crystal & system & functional & remark & harmonic wavenumber [cm⁻¹] \\
\hline
a-SiO2 (4.1 OH/nm²) & band of the torsion of OH bonded to Si (mixed with the motion of the slab's own bonds; skeletal bend at Si bonded to four O; one mode per cell) at the reacting site before the step O-H* + (O)2Hf(NEtMe)2* → (O)3Hf(NEtMe)* + HNEtMe (earlier: Hf(NEtMe)4 binds at O-H and loses NEtMe as HNEtMe, then the grafted group loses NEtMe as HNEtMe to another O-H), 1.5 nm² cell & PBEsol & such values missed their lab check in r2SCAN+rVV10; one small patch, and a learned potential made the glass; less sure, as it couples to atoms that were held & 811 \\